According to DFT (PBEsol), bcc Mo Σ3 (112)[1-10] symmetric tilt grain boundary containing Ca solute (solute coverage of one atom per 0.73 nm²) (remark: the same calculation in r2SCAN missed its lab check) has a min E_seg vs. substitutional solute in bulk Mo (E_seg < 0: segregation favored) of -0.12 eV.

According to RPBE, S at the Mo/TaN coincidence phase boundary, (110) plane of Mo against the N-terminated (0001) plane of WC-type TaN (1 solute per 1.05 nm², 15:14 surface unit cell match, twist angle 0.4°, TaN strain 1.4% and -0.7%) (remark: not checked against measurements; an idealized interface, with no sites tried inside the TaN) has a min E_seg vs. substitutional solute in bulk Mo (E_seg < 0: segregation favored) of -0.86 eV.

At the r2SCAN meta-GGA level, Ni segregated to the coincidence interface between Mo(110) and TiN(001) (most stable interstitial site, 0.84 nm² per solute atom, 12:10 coincidence of surface unit cells, 26.2° in-plane rotation, strain in TiN of -1.9% and -4.1%) (remark: not checked against measurements; an idealized interface, with no sites tried inside the TiN) shows a solute binding energy relative to a substitutional site in bulk Mo, negative if bound of -1.75 eV.